1. Cs2CdSn3Se8 in P212121, No. 19, cadmium vacancy, Δμ at the growth limit of lowest defect ΔH_f: r2SCAN+rVV10 with HSE06 band edges (remark: further charges may be stable) ΔH_f (E_F = E_VBM + E_g/2) 1.04 eV
2. Mg3TeSe2 in Cc, No. 9, lithium dopant on a magnesium site, lattice site 4a (0.03 0.24 0.5), growth environment most favourable for its incorporation: r2SCAN+rVV10 with HSE06 band edges (remark: further charges may be stable) ΔH_f (E_F = E_VBM + E_g/2) 0.49 eV
3. Ba2ZrS4 in I4/mmm, Zr vacancy, in the growth that favours it most: r2SCAN+rVV10 with HSE06 band edges (remark: The perfect crystal gains by a distortion that a defect or a carrier set off in another calculation, so it is probably unstable at 0 K, and these numbers are for the undistorted form) ΔH_f (E_F = E_VBM + E_g/2) 1.23 eV
4. Sn7GeO16 in Immm, interstitial O, in the growth that favours it most: r2SCAN with HSE06 band edges (remark: further charges may be stable) ΔH_f (E_F = E_VBM + E_g/2) 3.48 eV
5. Sr4RhTaO8 in Cmmm, No. 65, nitrogen dopant on an oxygen site, 8o site (0.25, 0, 0.25), at the chemical potential limit giving the defect its lowest formation energy: r2SCAN with HSE06 band edges ΔH_f (E_F = E_VBM + E_g/2) 2.34 eV
6. MgZnS2 in P-4m2, Zn on Mg's site, in the growth that favours it most: r2SCAN with HSE06 band edges ΔH_f (E_F = E_VBM + E_g/2) -0.05 eV
7. BaAgTeF in P4/nmm, V on Ag's site, in the growth that favours it most: r2SCAN+rVV10 with HSE06 band edges ΔH_f (E_F = E_VBM + E_g/2) 1.43 eV
8. Y3BiO3 in C2/m, No. 12, oxygen on the bismuth site, Δμ at the growth limit of lowest defect ΔH_f: r2SCAN with HSE06 band edges ΔH_f (E_F = E_VBM + E_g/2) 1.11 eV